First-principles data

Al2NP (P3m1); HSE; calculated band gap E_g 0.18 eV
Sn3TeSe5 (No. 156), keeping the Pt3TeSe5 lattice; DFT-LDA; calculated band gap E_g 0.00 eV
NiPt2CoSi2 (No. 160), pressure: 3 GPa; SCAN; calculated band gap E_g 0.00 eV
ReMoS4 (No. 187); optB88-vdW; calculated band gap E_g 0.00 eV